formula	system	method	remark	result
a-InGaZnO4 cooled at a rate of 3 × 10¹² K/s	O atom (bonded to 4 In; 2.98 Å from the defect) at an O vacancy holding one H (charge -1; as H on metal; the missing O was bonded to 2 In and 1 Zn; nearest metals In at 1.8 Å, In at 1.9 Å, Zn at 2.2 Å, Ga at 3.3 Å and Zn at 3.5 Å)	r²SCAN	such values missed their lab check; a learned potential made the glass; it may ionize in a larger cell; metals trap two of the electrons, and in HSE06 such forms are almost never as stable as charge +1	quadrupole coupling C_Q of ¹⁷O 3.13 MHz; field-gradient asymmetry η 0.47
amorphous In-Zn-O with In:Zn = 2:1	O atom (bonded to 3 In; 2.73 Å from the defect) at an O vacancy with one H 2.5 Å away (charge -1; as H on metal; the missing O was bonded to 4 In; the metals nearest to the vacant site are In at 1.6 Å, In at 1.9 Å, In at 2.4 Å, In at 2.6 Å and Zn at 3.6 Å)	LAK on r2SCAN geometries	such values missed their lab check; a learned potential made the glass; it may ionize in a larger cell; metals trap two of the electrons, and in HSE06 such forms are almost never as stable as charge +1	quadrupole coupling C_Q of ¹⁷O 3.39 MHz